compound, symmetry, system, theory, largest paramagnetic-state d-shell local moment at long times [Bohr magnetons], instantaneous d-shell moment (maximum over sites) [Bohr magnetons]
Co5B2Si, Fmmm, "iridium-on-cobalt substitution (3-fold site), on 1 of 20 sublattice sites", PBEsol+DMFT, 0.412, 1.464